compound; space group; functional; isotropic shear modulus μ (Hill approximation) [GPa]; aggregate Young's modulus Y (VRH) [GPa]; total energy with respect to the P213 structure [meV atom⁻¹]
CoGe (cobalt monogermanide); Pm-3m; SevenNet-0 (machine-learned potential); 18.98; 55.04; 180.5